Computed values

Q: What does r2SCAN+rVV10 give for the reaction Ru(dmbd)(CO)3 → Ru(dmbd)(CO)2* + CO* (Ru(dmbd)(CO)3 = tricarbonyl(2,3-dimethylbutadiene)ruthenium) at a full inhibitor layer of bis(dimethylamino)dimethylsilane (bound by SiMe2(NMe2)2 → SiC6H17N2* + ½ H2; 1.9 per nm²), less one molecule per cell, on bare Ru(0001) (1.57 nm² cell)?
A: The reacting Ru-C distance at the transition state (shorter of two) is 2.00 Å, the reacting Ru-C distance at the transition state (longer of two) is 2.75 Å and the reacting Ru-Ru distance at the transition state is 2.81 Å.

Q: What does r2SCAN+rVV10 give for the reaction Ru(tmm)(CO)3 → Ru(tmm)(CO)2* + CO* (Ru(tmm)(CO)3 = tricarbonyl(trimethylenemethane)ruthenium) at a full inhibitor layer of diethyl sulfide (bound by Et2S → C4H9S* + ½ H2; 2.7 per nm²), less one molecule per cell, on bare Cu(111) surface (1.48 nm² supercell) (remark: the inhibitors move aside, over an unknown barrier)?
A: The reacting Ru-C distance at the transition state is 2.60 Å and the reacting C-Cu distance at the transition state is 1.88 Å.